Compound; Case; Functional; Remark; Result
thermal ALD of Rh on Rh(111) from Rh(CH2CHCHCH2)Cp, then chd; doses: 10 Pa for 2 s then 100 Pa for 10 s, with 5 s purges, chd: 1,3-cyclohexadiene; a mean-field microkinetic model on rev-vdW-DF2 (worse than guessing on published processes); "this model missed its lab check; the precursor already loosens a ligand as it lands; the model has no sink for the precursor's carbon, so any that stays limits growth; self-limited growth, with solid C favoured"; "net Rh growth per cycle (100 °C) 1.1 atoms/nm²; net Rh growth per cycle (200 °C) 0.26 atoms/nm²; net Rh growth per cycle (300 °C) 0.23 atoms/nm²"
thermal ALD of RhSi on Si-terminated MnP-type RhSi(011) (axes b < a < c) from Rh(Me-amd)(CO)2, then SiCl4, then H2; doses: 10 Pa for 2 s then 100 Pa for 10 s then 100 Pa for 10 s, with 5 s purges, Me-amd: N,N'-dimethylacetamidinate; a mean-field microkinetic model on r2SCAN+rVV10//rev-vdW-DF2 (worse than guessing on published processes); "this model missed its lab check; growth from the precursor alone may be false; the precursor already loosens a ligand as it lands; the model has no sink for the precursor's carbon, so any that stays limits growth; unlimited, CVD-like growth from an endless supply of gas, off the film's composition, with solid C favoured; not yet steady"; "net Rh growth per cycle (200 °C) 0.56 atoms/nm²; net Si growth per cycle (200 °C) 0.00 atoms/nm²"